Co4Pd3(100) slab (#71), 3.9 Å thick by PBEsol -> theoretical bandgap 0.0 eV
Fe3Co4 (#166), nickel substituting for cobalt (Ni_{Co}) (site 2 of 2), 1 of 16 replaced by r²SCAN+rVV10 -> near-Fermi-level density of states (DOS, window half-width ≈ 0.4 eV) 0.500 states/eV per atom, spin polarization P close to the Fermi level -51.59 %, total magnetization of the cell 63.25 μ_B, highest spin moment of any atom 3.063 μ_B
gallium orthoniobate(001) slab (#13), 12.4 Å thick by HSE06 -> ionization energy 7.9 eV
Sc4AgZn2Al(10-10) slab (#166), 6.8 Å thick by HSE06 -> near-Fermi-level density of states (DOS, window half-width ≈ 0.2 eV) 0.632 states/eV per atom